DFT results

Task: estimate the DFT-HSE06 result for cubic zinc peroxide (biaxially strained by +1% in the (001) plane) (remark: without LO-TO splitting).
Answer: ω_max(Γ) 966 cm⁻¹

Task: estimate the PET-OMAD-S (machine-learned potential) result for La2Zn2PSbO2 in P4mm (+1.5% strain applied along the [100] axis) (remark: without LO-TO splitting).
Answer: ω_max(Γ) 365 cm⁻¹

Q: What does DFT-r2SCAN give for Ba3CdO4 in Cmmm (at the lattice parameters of Ba3SrO4) (remark: without LO-TO splitting)?
A: The ω_max(Γ) is 412 cm⁻¹.

Q: What does DFT-PBEsol give for TaW5Mo2 in I4/mmm (remark: without LO-TO splitting)?
A: The ω_max(Γ) is 262 cm⁻¹.